First-principles data

formula  space group  functional  remark  calculated electronic band gap [eV]
BaAu₂SiS₄  I222  HSE06  -  1.68
Ca2CuAlO5  Ima2  HSE06  -  1.27
K₄MgCl₆  R3̄c  r2SCAN+rVV10  -  5.72
C₅H₇FO₄  P2₁/c  HSE06  -  6.62
Tl2ZnSnF6  R-3  HSE06  -  3.70
MnPdRhS₄  Imma  HSE06  -  0.00
Ag₇Au₃Sn  P3m1  HSE06  -  0.00
Y₂Ni₃AgSi₄  P4̄m2  r²SCAN  -  0.00
Ca8Mg2Zn  C2/m  r²SCAN  -  0.00
K2SnGeBr6  R3  HSE06  -  2.16
BaAu₂Bi₂  P4/nmm  r2SCAN+rVV10  -  0.00
PbFe₃(PO₄)(SO₄)(OH)₆  R3m  HSE06  -  3.74
Ti6CCl12  P1  HSE06  -  1.99
SrThAs₂  R3̄m  HSE06  -  0.74
CaCeNb2O8  I-4  r²SCAN  -  1.91
In(IO3)3  R-3  GW (G₀W₀@r2SCAN)  -  5.18
BaPr₂PdO₅  P4/mbm  HSE06  4f levels left out  4.12
BiCrBr₆  C2  HSE06  -  2.50
LiTlBi₂O₆  R3  HSE06  -  1.71
Cs2Pm2ZrSe6  C2/m  HSE06  4f levels left out  2.23
C34H30N4O2  P-1  HSE06  -  4.42
Na3In(PO4)2  C2/m  HSE06  -  5.37
Pr2(CN2)3  C2/m  HSE06  4f levels left out  3.57
SrCa₅Sb₄  C2/m  HSE06  -  0.83